First-principles data

formula  space group  case  method  density of states within about 0.2 eV of the Fermi energy [states/eV per atom]  spin polarisation near the Fermi level [%]  largest atomic spin magnetic moment [μ_B]
Ba<sub>2</sub>RuNbO<sub>6</sub>  P4/mmm  biaxially strained by +1.5% in the (110) plane  LDA (VWN)  0.456  -1.56  0.208